Calculated properties

r²SCAN+rVV10 run on VTa2NbO8 (space group Cmm2) finished: density of states within about 0.4 eV of the Fermi level = 0.234 states/eV per atom, spin polarisation near the Fermi level = 47.67 %, largest spin moment on one atom = 2.289 μB
GGA-PBE run on fcc In(110) slab, 10.1 Å film finished: surface energy = 0.36 J/m2 [observed: In (I4/mmm): mean surface energy 0.63 J/m² (generally measured just below the melting point)]
PW91 run on B2 CoFe(110) slab, 16.1 Å film finished: magnetic moment = 2.25 μB/atom
MACE-MPA-0+D3(BJ) (machine-learned potential) run on SbPO4 (space group P21/m) finished: volume = 14.1 Å³/atom
PBE+D3(BJ) run on HfSeTe (space group P3m1), ultrathin sheet, 3 layers (remark: doubtful) finished: work function = 4.84 eV
PET-OMat-S (machine-learned potential) run on HfZrGe2O8 (space group I-4), Ga_Ge (site 2 of 2), 1 in 4 finished: substitution energy = 1.43 eV
GGA-PBE run on ordered In0.75Al0.25P(010) slab (space group Cm), 4.1 Å film finished: ionization potential = 5.56 eV
GGA-PBE run on Cd3ZnSe2Te2(11-20) slab (space group P3m1), 8.9 Å film finished: electron affinity = 4.02 eV
GGA-PBE run on ordered Sn0.25Ge0.75(11-20) slab (space group P3m1), 8.4 Å film, hydrogen-capped finished: electron affinity = 3.68 eV
PET-OMat-S (machine-learned potential) run on Ta3NbS7Se (space group P3m1), neutral S vacancy (site 5 of 7), 36-atom cell, from the pure elements (remark: doubtful: it includes the strain energy of another functional's geometry) finished: formation energy = 2.99 eV
LDA+SOC run on TiAsI (space group P3m1), ultrathin sheet, 1 layer finished: theoretical band gap = 0.51 eV
GGA-PBEsol run on ordered Si0.5Ge0.5(001) slab (space group C2/c), 7.2 Å film, hydrogen-capped finished: electron affinity = 3.60 eV
PBE+D3(BJ) run on ScAgP2S6 (space group P-31c) finished: formation energy = -0.76 eV/atom
r²SCAN run on TiTaSi4 (space group F222) finished: lattice constant a = 4.788 Å, lattice constant b = 8.299 Å, lattice constant c = 8.589 Å
r²SCAN run on LaY4N5 (space group R-3m), Se substituting for N (site 2 of 3), 1 in 15 finished: substitution energy = 0.56 eV
GGA-PBEsol run on ordered Hf0.5Ti0.5C(110) slab (space group P4/mmm), 6.7 Å film finished: work function = 4.15 eV
GGA-PBEsol run on HfZr2TiO8 (space group I-4), vanadium incorporated on the titanium sublattice, 1 in 4 finished: substitution energy = 2.54 eV
PET-OMAD-S (machine-learned potential) run on CoNi2Al3(110) slab (space group P4/mmm), 4.0 Å film finished: surface energy = 1.97 J/m2
r²SCAN+rVV10 run on GaAlO3(010) slab (space group Cc), 11.2 Å film finished: ionization potential = 7.40 eV
HSE06@PBE run on ordered Sn0.5Ge0.5O2 (space group I41md) finished: theoretical smallest direct gap = 2.454 eV
GGA-PBEsol run on ordered Si1.5Ge0.5C(100) slab (space group I-4m2), 6.5 Å film finished: mean distance to the nearest neighbour = 1.946 Å, distance between the film's outermost nuclei = 5.725 Å, shortest distance between two atoms = 1.824 Å
r²SCAN run on HgP4(010) slab (space group P21/c), 15.6 Å film finished: electron affinity = 4.43 eV
PBE0@PBE run on InGa4AlN6 (space group P3) finished: theoretical band gap = 3.63 eV
GGA-PBE run on InBi(110) slab (space group F-43m), 9.7 Å film finished: electron affinity = 3.98 eV